DFT results

In2NP in Pmc21, #26 by PET-MAD-S 1.6 (machine-learned potential) -> Debye temperature ΘD from the average sound velocity 323.7 K
NbTaAl6 in Cmmm by GGA-PBEsol -> Debye temperature ΘD from the average sound velocity 573.1 K
RuP2 in Pnnm, on the lattice of RuAs2 by r²SCAN -> Debye temperature ΘD from the average sound velocity 571.3 K
w-AlN by GGA-PBEsol -> Debye temperature ΘD from the average sound velocity 918.9 K [lab value: Debye temperature = 1150 K (wurtzite)]